First-principles data

A neutral As-on-Pd antisite (14-fold site) in Pd3As (space group P1) (32-atom cell) was studied in r²SCAN, where its avg. 1NN radial relaxation around the defect (+ outward, − inward) equals 0.030 Å and its max. displacement of host atoms equals 0.300 Å. Within r²SCAN, Vac(Ti)^0 (site 1 of 3) in AlTaTi6C4 (space group P-6m2, No. 187) (48-atom simulation cell) is found to have an avg. 1NN radial relaxation around the defect (+ outward, − inward) of 0.049 Å and a max. displacement of host atoms of 0.068 Å. Vac(As)^0 (site 1 of 4) in ordered In0.5Ga0.5As (space group R3, No. 146) (32-atom simulation cell) was studied in r²SCAN, where its avg. 1NN radial relaxation around the defect (+ outward, − inward) equals -0.050 Å and its max. displacement of host atoms equals 0.770 Å. A neutral Te-on-Se antisite (site 2 of 2) in Cu3Ga3Se2Te4 (space group Cc) (24-atom cell) was studied in r²SCAN, where its avg. 1NN radial relaxation around the defect (+ outward, − inward) equals 0.128 Å and its max. displacement of host atoms equals 0.186 Å. Within r²SCAN, Vac(O)^0 (site 4 of 5) in Zn3CdMgO5 (space group Cm, No. 8) (30-atom simulation cell) is found to have an avg. 1NN radial relaxation around the defect (+ outward, − inward) of -0.188 Å and a max. displacement of host atoms of 0.419 Å. Ti(Hf)^0 (site 3 of 3) in W3Ti2Hf3C4 (space group P3m1, No. 156) (48-atom simulation cell) was studied in r²SCAN, where its avg. 1NN radial relaxation around the defect (+ outward, − inward) equals -0.050 Å. Within PBEsol, Vac(Rh)^0 in Rh2Yb (space group Fd-3m, No. 227) (24-atom simulation cell) is found to have an avg. 1NN radial relaxation around the defect (+ outward, − inward) of 0.003 Å and a max. displacement of host atoms of 0.032 Å. Within PBEsol, Mo(Co)^0 in AlCo2Mo (space group Fm-3m, No. 225) (32-atom simulation cell) is found to have an avg. 1NN radial relaxation around the defect (+ outward, − inward) of 0.047 Å and a max. displacement of host atoms of 0.069 Å. Within r²SCAN, a neutral Ge vacancy (next to 3 Ir) in Mg4IrPdGe2 (space group P-6m2) (32-atom cell) is found to have an avg. 1NN radial relaxation around the defect (+ outward, − inward) of 0.164 Å and a max. displacement of host atoms of 0.284 Å. Vac(Y)^0 (next to 1 Ge, 2 S and 3 Se) in Y6Ge2Se3S (space group P-1, No. 2) (36-atom simulation cell) was studied in r²SCAN, where its avg. 1NN radial relaxation around the defect (+ outward, − inward) equals 0.060 Å and its max. displacement of host atoms equals 0.136 Å. Within r2SCAN+D3(BJ), Vac(Sb)^0 (site 2 of 2) in InBiSb2Te6 (space group P1, No. 1) (30-atom simulation cell) is found to have an avg. 1NN radial relaxation around the defect (+ outward, − inward) of -0.017 Å and a max. displacement of host atoms of 0.190 Å. Within r²SCAN, Vac(K)^0 in CuK2P (space group Cmcm, No. 63) (32-atom simulation cell) is found to have an avg. 1NN radial relaxation around the defect (+ outward, − inward) of -0.066 Å and a max. displacement of host atoms of 0.589 Å. Ta(Ba)^0 in rhombohedral TaBiBa2O6 (40-atom simulation cell) was studied in r²SCAN, where its avg. 1NN radial relaxation around the defect (+ outward, − inward) equals -0.835 Å and its max. displacement of host atoms equals 0.906 Å. Vac(Ru)^0 in PtRhRuNb (space group Pmmm, No. 47) (32-atom simulation cell) was studied in r²SCAN, where its avg. 1NN radial relaxation around the defect (+ outward, − inward) equals -0.009 Å and its max. displacement of host atoms equals 0.041 Å. Within r²SCAN, a neutral Ga vacancy (site 5 of 5) in Ga5AlAs2Sb4 (space group Cm) (36-atom cell) is found to have an avg. 1NN radial relaxation around the defect (+ outward, − inward) of -0.268 Å and a max. displacement of host atoms of 0.395 Å. Within r²SCAN, Vac(O)^0 (next to 1 Zn) in SnZn3CdO6 (space group R3m, No. 160) (33-atom simulation cell) is found to have an avg. 1NN radial relaxation around the defect (+ outward, − inward) of 0.012 Å and a max. displacement of host atoms of 0.812 Å.